Simulation summary

Within r2SCAN+rVV10, polar Pca2₁ orthorhombic HfO2 ((001) film at +2% biaxial strain) is found to have an effective coordination number around Hf of 6.7, a mean Hf bond length of 2.145 angstrom, an effective coordination number around O of 3.4 and a mean O bond length of 2.144 angstrom.